At the r²SCAN level, La2AuAl in P4/mmm shows an Al quadrupolar coupling constant C_Q (absolute value) of 6.29 MHz and a highest ν_NQR(Al) of 1.89 MHz.
At the r²SCAN level, V8Ga2Al in C2/m shows an Al quadrupolar coupling constant C_Q (absolute value) of 5.70 MHz and a highest ν_NQR(Al) of 1.71 MHz.
According to r2SCAN+rVV10, MgCd2ZnSe4 in I-4 has a Zn quadrupolar coupling constant C_Q (absolute value) of 0.676 MHz, a highest ν_NQR(Zn) of 0.203 MHz, a principal component of the electric field gradient at the selenium site of -7.52 ×10²¹ V/m² and a (V_xx − V_yy)/V_zz at the Se site of 0.28.
According to r2SCAN+rVV10, NiHfTe in Cmcm has a Hf quadrupolar coupling constant C_Q (absolute value) of 1047 MHz, a highest ν_NQR(Hf) of 205 MHz, a principal component of the electric field gradient at the tellurium site of 16.1 ×10²¹ V/m² and a (V_xx − V_yy)/V_zz at the Te site of 0.66.
According to r²SCAN, HfZrCoSi2 in C2/m has a Zr quadrupolar coupling constant C_Q (absolute value) of 18.8 MHz, a highest ν_NQR(Zr) of 5.25 MHz, a principal component of the electric field gradient at the cobalt site of 4.50 ×10²¹ V/m², a (V_xx − V_yy)/V_zz at the Co site of 0.49, a Co quadrupolar coupling constant C_Q (absolute value) of 45.7 MHz and a highest ν_NQR(Co) of 9.55 MHz.
According to r²SCAN, Gd2RuOsP2O2 in P-4m2 has a Ru quadrupolar coupling constant C_Q (absolute value) of 79.5 MHz, a highest ν_NQR(Ru) of 23.9 MHz, a principal component of the electric field gradient at the phosphorus site of -3.33 ×10²¹ V/m² and a (V_xx − V_yy)/V_zz at the P site of 0.05.
At the r²SCAN level, Sr2InSnO6 in P21/c shows an In quadrupolar coupling constant C_Q (absolute value) of 24.8 MHz, a highest ν_NQR(In) of 4.07 MHz, a principal component of the electric field gradient at the tin site of 1.31 ×10²¹ V/m² and a (V_xx − V_yy)/V_zz at the Sn site of 0.18.
At the r²SCAN level, ZrTiRh in Imma shows a Ti quadrupolar coupling constant C_Q (absolute value) of 14.2 MHz, a highest ν_NQR(Ti) of 2.96 MHz, a principal component of the electric field gradient at the rhodium site of -8.96 ×10²¹ V/m² and a (V_xx − V_yy)/V_zz at the Rh site of 0.43.
According to r²SCAN, Zn2GeF8 in C2/m has a Ge quadrupolar coupling constant C_Q (absolute value) of 12.5 MHz and a highest ν_NQR(Ge) of 2.08 MHz.
According to r2SCAN+U, CsRb2Mo3F12 in R-3m has a Rb quadrupolar coupling constant C_Q (absolute value) of 12.0 MHz, a highest ν_NQR(Rb) of 6.00 MHz, a principal component of the electric field gradient at the molybdenum site of -12.4 ×10²¹ V/m², a (V_xx − V_yy)/V_zz at the Mo site of 0.13, a Mo quadrupolar coupling constant C_Q (absolute value) of 6.60 MHz and a highest ν_NQR(Mo) of 1.97 MHz.
According to r²SCAN, MgPdZn6 in C2/m has a Pd quadrupolar coupling constant C_Q (absolute value) of 57.5 MHz and a highest ν_NQR(Pd) of 17.0 MHz.
At the r²SCAN level, CuNbTe2 in P21/m shows a Nb quadrupolar coupling constant C_Q (absolute value) of 31.8 MHz and a highest ν_NQR(Nb) of 5.22 MHz.
At the r²SCAN level, HfCu2Ga2 in I4/mmm shows a Cu quadrupolar coupling constant C_Q (absolute value) of 1.74 MHz, a highest ν_NQR(Cu) of 0.870 MHz, a principal component of the electric field gradient at the gallium site of 1.84 ×10²¹ V/m², a (V_xx − V_yy)/V_zz at the Ga site of 0.00, a Ga quadrupolar coupling constant C_Q (absolute value) of 7.62 MHz and a highest ν_NQR(Ga) of 3.81 MHz.
At the r2SCAN+U level, Ba2NiTeO6 in Fm-3m shows an O quadrupolar coupling constant C_Q (absolute value) of 8.33 MHz and a highest ν_NQR(O) of 2.50 MHz.
At the r²SCAN level, Sc2InAlC in P4/mmm shows an In quadrupolar coupling constant C_Q (absolute value) of 80.8 MHz, a highest ν_NQR(In) of 13.5 MHz, a principal component of the electric field gradient at the aluminum site of -4.99 ×10²¹ V/m², a (V_xx − V_yy)/V_zz at the Al site of 0.00, an Al quadrupolar coupling constant C_Q (absolute value) of 17.7 MHz and a highest ν_NQR(Al) of 5.30 MHz.
According to r2SCAN+U, SrNiF4 in Cmcm has a Ni quadrupolar coupling constant C_Q (absolute value) of 12.4 MHz and a highest ν_NQR(Ni) of 6.19 MHz.